Calculated properties

Calculations on rutile-type TiO2 with 2 substitutional Sc on the Ti sublattice and 1 vacancy on the O sublattice per 24-formula-unit cell (most stable ordering identified (P1), optimized at zero stress, undistorted rutile axes labeled so that a ≤ b) with PBEsol on r2SCAN+rVV10 geometries (remark: not checked against measurements) yield an a-axis Born effective charge averaged over the O atoms of -2.93 e, a mean Born effective charge Z*_bb of O of -2.92 e and a site-averaged BEC of O along c of -3.57 e.

With PBEsol on r2SCAN+rVV10 geometries, we obtain for Ba4Zr3O10 in the Ruddlesden-Popper structure ((001) thin film, biaxial strain ε = -2%, Cmce symmetry, ideal Ruddlesden–Popper axes, a ≤ b) (remark: not checked against measurements; the Ruddlesden-Popper cell can't hold tilts that may lower it) an a-axis Born effective charge averaged over the O atoms of -2.90 e, a mean Born effective charge Z*_bb of O of -2.90 e and a site-averaged BEC of O along c of -2.80 e.

With PBEsol on r2SCAN+rVV10 geometries, we obtain for the 8-formula-unit BaTiO3 perovskite supercell with 1 Sr substituted for Ba and 1 Zr for Ti (1 SQS cell, unstressed, sp. gr. R3m, a_pc ≤ b_pc ≤ c_pc) (remark: not checked against measurements) an a-axis Born effective charge averaged over the O atoms of -2.97 e, a mean Born effective charge Z*_bb of O of -2.97 e and a site-averaged BEC of O along c of -2.97 e.

Calculations on a (001) superlattice of anatase TiO2 and ZrO2 (2 and 1 cation planes in turn, stress-free, space group C2/c, the ideal anatase cell's axes a ≤ b) with PBEsol on r2SCAN+rVV10 geometries (remark: not checked against measurements) yield an a-axis Born effective charge averaged over the O atoms of -2.93 e, a mean Born effective charge Z*_bb of O of -2.93 e and a site-averaged BEC of O along c of -2.69 e.

With PBEsol on r2SCAN+rVV10 geometries, we obtain for Pb/F co-substituted rutile TiO2 (1 Ti-site Pb and 2 O-site F per 16 f.u.) (most stable ordering identified (C2), optimized at zero stress, undistorted rutile axes labeled so that a ≤ b) (remark: not checked against measurements; the rutile cell can't hold a distortion that may lower it) an a-axis Born effective charge averaged over the O atoms of -2.93 e, a mean Born effective charge Z*_bb of O of -2.93 e, a site-averaged BEC of O along c of -3.61 e, an a-axis Born effective charge averaged over the F atoms of -1.75 e, a mean Born effective charge Z*_bb of F of -1.75 e and a site-averaged BEC of F along c of -1.72 e.